Hf2ZrS4Te2 [P3m1, no. 156], at 4 GPa by LDA => DOS within ~0.2 eV of EF 0.283 states/eV per atom
LaInGaSn [Pmmm] by HISS+SOC => DOS within ~0.2 eV of EF 0.357 states/eV per atom